Computed values

formula & case & functional & remark & ΔE_B(Zr 3d5/2) relative to the substrate line [eV] \\
\hline
clean m-ZrO₂(1̄11) & surface Zr atom (bonded to H and 6 O; 0.9 Å below the adsorbate-free surface's top heavy atom; one of 2 alike) beside intact adsorbed SiH4, coverage 0.75 per nm² & HSE06 ΔSCF on r2SCAN+rVV10 geometries & its lab check passed, but had no case like this; at best metastable, as a reacted form is lower; less sure for a transition metal in a compound & -0.16 \\